Computed values

formula; symmetry; case; theory; result
IrPt; I41/amd; -; LDA; "average DOS within approximately ±0.2 eV of the Fermi level 1.192 states/eV per atom; average band velocity magnitude at E_F 4.378 10⁵ m/s"
ScRu3Sn2 (10-10) surface; #164; 3.9-Å-thick slab; PBEsol; average DOS within approximately ±0.2 eV of the Fermi level 1.084 states/eV per atom
CaCuIn2; #63; -; vdW-DF3-opt1; average DOS within approximately ±0.2 eV of the Fermi level 0.337 states/eV per atom
ScAuSi (11-20) surface; #187; 6.3-Å-thick slab; r²SCAN; average DOS within approximately ±0.2 eV of the Fermi level 0.455 states/eV per atom
ZrAuIn (11-20) surface; #194; 4.8-Å-thick slab; PBEsol; average DOS within approximately ±0.2 eV of the Fermi level 1.141 states/eV per atom
La2Rh2In (1 0 0) surface; #127; 11.4-Å-thick slab; LDA; average DOS within approximately ±0.2 eV of the Fermi level 0.619 states/eV per atom
LaAuIn; -; film with its surfaces parallel to the (001) planes, thickness t ≈ 12 Å (ordered-cell indices); HSE06; average DOS within approximately ±0.2 eV of the Fermi level 0.548 states/eV per atom
Gd2B3C2 (0 1 0) surface; #65; 6.8-Å-thick slab; PBEsol; "average DOS within approximately ±0.2 eV of the Fermi level 0.402 states/eV per atom; spin polarization around the Fermi energy -11.38 %; max. atomic spin moment m_s 6.936 μB"
BaRh2In (11-20) surface; #166; 9.2-Å-thick slab; vdW-DF3-opt2; average DOS within approximately ±0.2 eV of the Fermi level 0.707 states/eV per atom
Mg4Rh2Ag3 (0001) surface; #164; 8.4-Å-thick slab; HSE06; average DOS within approximately ±0.2 eV of the Fermi level 0.267 states/eV per atom
ScZrRuAg (1 1 0) surface; #99; 9.0-Å-thick slab; vdW-DF3-opt1; average DOS within approximately ±0.2 eV of the Fermi level 0.727 states/eV per atom
K2NiF4-type Sr2VO4 (0 0 1) surface; -; 6.3-Å-thick slab; rev-vdW-DF2; "average DOS within approximately ±0.2 eV of the Fermi level 0.408 states/eV per atom; spin polarization around the Fermi energy 84.87 %"
LuPtP; #187; -; HSE12s+SOC; "average DOS within approximately ±0.2 eV of the Fermi level 0.293 states/eV per atom; average band velocity magnitude at E_F 6.929 10⁵ m/s"
RuIr4 (1 1 0) surface; #87; 17.1-Å-thick slab; HSE06; average DOS within approximately ±0.2 eV of the Fermi level 0.773 states/eV per atom
BaSrPt2Ga2 (11-20) surface; #164; 8.7-Å-thick slab; optB88-vdW; average DOS within approximately ±0.2 eV of the Fermi level 0.628 states/eV per atom
TaPtS2Se2; #8; freestanding sheet, number of layers: 1; HSE06+D3(BJ); average DOS within approximately ±0.2 eV of the Fermi level 0.559 states/eV per atom
TaIr; P4/mmm; (110) surface, 10.1 Å film; optB86b-vdW; average DOS within approximately ±0.2 eV of the Fermi level 1.044 states/eV per atom
AuCu2Sn4; -; film with its surfaces parallel to the (0001) planes, thickness t ≈ 9 Å (ordered-cell indices); r²SCAN; average DOS within approximately ±0.2 eV of the Fermi level 0.396 states/eV per atom
Sc2RuSn; -; film with its surfaces parallel to the (110) planes, thickness t ≈ 9 Å (ordered-cell indices); r²SCAN-L; average DOS within approximately ±0.2 eV of the Fermi level 0.799 states/eV per atom
CuTiGe (11-20) surface; #186; 4.1-Å-thick slab; WC; average DOS within approximately ±0.2 eV of the Fermi level 0.951 states/eV per atom
BaIrO3 (10-10) surface; #186; 19.8-Å-thick slab; HSEsol; average DOS within approximately ±0.2 eV of the Fermi level 0.305 states/eV per atom
HfTi2AlN; #63; -; HSE06; average DOS within approximately ±0.2 eV of the Fermi level 0.356 states/eV per atom
WRh (1 0 1) surface; #123; 8.9-Å-thick slab; PBEsol; average DOS within approximately ±0.2 eV of the Fermi level 0.946 states/eV per atom
MgV4AlC2 (11-20) surface; #187; 7.3-Å-thick slab; EV93; average DOS within approximately ±0.2 eV of the Fermi level 0.792 states/eV per atom